DFT results

[r2SCAN] Ca3Hf5C5O3 (P4/mmm, tetragonal): formation energy = -1.81 eV/atom
[HSE06] ZnS2 (P-421m, tetragonal): magnetic moment = 0.00 μB/atom
[r2SCAN] Sc17TaMo2TcO36 (P1): computed band gap = 1.19 eV
[r2SCAN] KB4C2N3 (Amm2, orthorhombic): bulk modulus = 94 GPa
[HSE06] K3SbO (P1, triclinic): computed least direct gap = 1.67 eV
[HSE06, as a correction to r2SCAN+rVV10] CrTeO6 (001) surface (P21, monoclinic): ionisation energy by HSE06 = 9.91 eV, electron affinity by HSE06 at the most stable face = 6.96 eV
[r2SCAN] Zr3TaC4 (Cmmm, orthorhombic): shear modulus = 197 GPa, Young's modulus = 471 GPa
[r2SCAN+rVV10] Cs2ThRu4Si2P2 (001) surface (I4/mmm, tetragonal): surface energy = 0.14 J/m2
[r2SCAN] Hf2TaSi2 (P4/mbm): formation energy = -0.84 eV/atom
[r2SCAN] ZrCo2Be2 (C2/m, monoclinic), no spin: formation energy = -0.12 eV/atom
[PBEsol+DMFT at 600 K with no U on the anions, paramagnetic] V3As2O9 (P4bm), double counting: following, kelvin: 600: paramagnet's gap by DMFT = 1.2 eV, paramagnet's largest lasting local moment along one axis by DMFT = 1.02 μB, largest instantaneous local moment along one axis by DMFT = 1.68 μB
[r2SCAN] Ru2Nb3O10 (P42/mnm): density = 6.28 g/cm³, energy above competing phases = 14 meV/atom, cohesive energy = 6.31 eV/atom, states at Fermi level = 0.20 per eV per atom
[r2SCAN] CaMgSe2 (R-3m, rhombohedral): bulk modulus = 58 GPa
[r2SCAN] RaBa12O6(O2)7 (I4/mmm, tetragonal): magnetic moment = 0.00 μB/atom
[r2SCAN+U] VTcO3 (R32, rhombohedral): density = 6.27 g/cm³, energy above competing phases = 51 meV/atom
[r2SCAN] ScIr2Si2 (001) surface (I4/mmm, tetragonal) (remark: on (001), O next to Sc, H to Sc and Si): barrier to splitting adsorbed H2O in r2SCAN = 0.30 eV, energy of H2O's fragments side by side in r2SCAN = -2.02 eV, transition-state energy for splitting H2O in r2SCAN = -0.75 eV